K<sub>2</sub>S<sub>4</sub>TbTm (space group P2/m, monoclinic); r2SCAN+rVV10; first-neighbor distance r(Tm–S) 2.72 angstrom; first-neighbor distance r(Tb–S) 2.76 angstrom; first-neighbor distance r(K–S) 3.14 angstrom
Rb2Ce3O6 (space group C2/m); r2SCAN+U; first-neighbor distance r(Ce–O) 2.31 angstrom; first-neighbor distance r(Rb–O) 3.01 angstrom